{"compound": "TiSi2", "space_group": "Cmcm", "system": "free-standing 2.25 nm thick (010) film, 16 atomic layers, both faces Si-terminated and cut 1.99 Å above the next Ti layer, 300 K, current along [100], by projection on atomic spheres", "method": "DFT (r2SCAN)", "fraction of the ballistic conductance carried by layer 1 from the top (Si) [%]": 10.1, "fraction of the ballistic conductance carried by layer 2 from the top (Ti) [%]": 14.3, "fraction of the ballistic conductance carried by layer 3 from the top (Si) [%]": 1.2, "fraction of the ballistic conductance carried by layer 4 from the top (Si) [%]": 0.9, "fraction of the ballistic conductance carried by layer 5 from the top (Ti) [%]": 10.7, "fraction of the ballistic conductance carried by layer 6 from the top (Si) [%]": 2.0}